{"formula": "Sr3TiVO7", "sg": "I4mm", "xc": "r2SCAN+U", "remark": "the magnetic order is undecided", "largest atomic magnetic moment [Bohr magnetons]": 0.76, "net magnetization [T]": 0.00}
{"formula": "FePd8", "sg": "I4/mmm", "xc": "DFT-r2SCAN", "largest atomic magnetic moment [Bohr magnetons]": 3.60, "net magnetization [T]": 0.56, "magnitude of the spin polarization at the Fermi level [%]": 64, "energy of the lowest non-ferromagnetic order relative to the ferromagnetic state [meV per magnetic atom]": 108}
{"formula": "Fe5Pt", "sg": "Cmmm", "xc": "DFT-r2SCAN", "largest atomic magnetic moment [Bohr magnetons]": 2.98, "net magnetization [T]": 2.27, "magnitude of the spin polarization at the Fermi level [%]": 31, "energy of the lowest non-ferromagnetic order relative to the ferromagnetic state [meV per magnetic atom]": 191}
{"formula": "Ba2AlV2F11", "sg": "P3_2", "xc": "r2SCAN+U", "largest atomic magnetic moment [Bohr magnetons]": 2.22, "net magnetization [T]": 0.00, "energy of the lowest non-ferromagnetic order relative to the ferromagnetic state [meV per magnetic atom]": -19}
{"formula": "VCo7", "sg": "Fm-3m", "xc": "DFT-r2SCAN", "largest atomic magnetic moment [Bohr magnetons]": 2.07, "net magnetization [T]": 1.29, "magnitude of the spin polarization at the Fermi level [%]": 76}
{"formula": "CoRuF6", "sg": "R-3", "xc": "DFT-r2SCAN", "largest atomic magnetic moment [Bohr magnetons]": 2.64, "net magnetization [T]": 0.00}
{"formula": "MnRu3", "sg": "P6_3/mmc", "xc": "DFT-r2SCAN", "largest atomic magnetic moment [Bohr magnetons]": 3.27, "net magnetization [T]": 0.25, "magnitude of the spin polarization at the Fermi level [%]": 4, "energy of the lowest non-ferromagnetic order relative to the ferromagnetic state [meV per magnetic atom]": 168}
{"formula": "Ba6O5", "sg": "C2/m", "xc": "DFT-r2SCAN", "remark": "the magnetic order is undecided", "largest atomic magnetic moment [Bohr magnetons]": 0.02, "net magnetization [T]": 0.04, "magnitude of the spin polarization at the Fermi level [%]": 6}
{"formula": "Ag6CuF12", "sg": "R-3", "xc": "DFT-r2SCAN", "remark": "the magnetic order is undecided", "largest atomic magnetic moment [Bohr magnetons]": 1.06, "net magnetization [T]": 0.04, "magnitude of the spin polarization at the Fermi level [%]": 100, "energy of the lowest non-ferromagnetic order relative to the ferromagnetic state [meV per magnetic atom]": 0.0}
{"formula": "Sr2CuCoN2", "sg": "Pmmm", "xc": "DFT-r2SCAN", "largest atomic magnetic moment [Bohr magnetons]": 1.41, "net magnetization [T]": 0.00, "magnitude of the spin polarization at the Fermi level [%]": 0.00, "energy of the lowest non-ferromagnetic order relative to the ferromagnetic state [meV per magnetic atom]": -353}
{"formula": "α-VTeO4", "xc": "r2SCAN+U+rVV10", "remark": "the magnetic order is undecided", "largest atomic magnetic moment [Bohr magnetons]": 0.71, "net magnetization [T]": 0.15, "energy of the lowest non-ferromagnetic order relative to the ferromagnetic state [meV per magnetic atom]": 0.0}
{"formula": "Mn4Co5Ga", "sg": "P4/mmm", "xc": "DFT-r2SCAN", "largest atomic magnetic moment [Bohr magnetons]": 3.15, "net magnetization [T]": 0.00, "magnitude of the spin polarization at the Fermi level [%]": 0.00, "energy of the lowest non-ferromagnetic order relative to the ferromagnetic state [meV per magnetic atom]": -6}